Calculated properties

DFT (r2SCAN) gives GeNb16V15O80 (Cm) (remark: the magnetic order is undecided) a max. atomic moment of 0.06 Bohr magnetons, a μ_0M of 0.00 T and a magnitude of the spin polarization at the Fermi level of 39 %.
r2SCANh gives Pb8Zr7VO24 (Pm-3m, cubic) (remark: the magnetic order is undecided) a max. atomic moment of 0.80 Bohr magnetons, a μ_0M of 0.02 T and an energy change from FM to the most stable non-FM ordering of -1 meV per magnetic atom.
r2SCAN+U gives Ga2V4O9 (C2/c, monoclinic) a max. atomic moment of 1.51 Bohr magnetons, a μ_0M of 0.00 T and an energy change from FM to the most stable non-FM ordering of -12 meV per magnetic atom.
DFT (r2SCAN) gives antiperovskite Ce3AlN (Pm-3m) (remark: the magnetic order is undecided) a max. atomic moment of 0.79 Bohr magnetons, a μ_0M of 0.00 T, a magnitude of the spin polarization at the Fermi level of 0.00 % and an energy change from FM to the most stable non-FM ordering of 0.0 meV per magnetic atom.